DFT results

| compound | space group | case | functional | remark | result |
|---|---|---|---|---|---|
| MnIr3Al2 | P4/mmm | Ga substituting for Al, 1 in 8 | DFT (r2SCAN) | - | density of states within about 0.4 eV of the Fermi level 0.302 states/eV per atom; net spin moment of the cell 0.063 μB; largest spin moment on one atom 3.939 μB |
| Y₁₀Sn₃As₃ | P6̄2m, hexagonal | Oᵢ× defect, periodic cell with 32 atoms | hybrid DFT (HSE06) | - | density of states within about 0.4 eV of the Fermi level 0.534 states/eV per atom |
| YbNi2As2 | Fmmm | - | DFT (PBEsol) | doubtful: it relaxed to a cell whose proportions differ from the given one's by over 8% | density of states within about 0.4 eV of the Fermi level 2.155 states/eV per atom; shear modulus (Hill average) 47.96 GPa; Young's modulus (Hill average) 126.1 GPa; Poisson's ratio (Hill average) 0.315; longitudinal speed of sound in a polycrystal 4.343 km/s; transverse speed of sound in a polycrystal 2.256 km/s |
| alpha-MoB2 | P6/mmm | Lu substituting for Mo, 12.5% Lu | DFT (r2SCAN) | - | density of states within about 0.4 eV of the Fermi level 0.421 states/eV per atom |
| infinite-layer CaCuO₂ | - | Na_Cu defect, 1 out of 8 | DFT (PBEsol) | - | density of states within about 0.4 eV of the Fermi level 0.167 states/eV per atom |
| Fe₄CoGa₂ | R3̄m, rhombohedral | Zn_Fe defect (next to 3 Co, 7 Fe and 4 Ga), 1 out of 16 | DFT (r2SCAN) | - | density of states within about 0.4 eV of the Fermi level 0.593 states/eV per atom; spin polarisation near the Fermi level -43.37 %; net spin moment of the cell 43.65 μB; largest spin moment on one atom 2.749 μB |
| Ti₃NbRu₄ | P4/mmm, tetragonal | V_Ti× defect (site 1 of 2), periodic cell with 32 atoms | DFT (r2SCAN) | doubtful | density of states within about 0.4 eV of the Fermi level 0.348 states/eV per atom |
| Mn₄InCo₇Si₄ | Immm, orthorhombic | closely spaced impurity pair | r2SCAN+rVV10 | - | density of states within about 0.4 eV of the Fermi level 0.260 states/eV per atom; spin polarisation near the Fermi level 45.11 %; net spin moment of the cell 44.17 μB; largest spin moment on one atom 3.417 μB |